MACE-MPA-0 (machine-learned potential) run on Ga₂Li₂S₈TaV (No. 12) (remark: doubtful: the cell and its end members may not have kept one structure) finished: energy of mixing from LiGaVS4 and LiGaTaS4 in the Imma structure = -18.65 meV/atom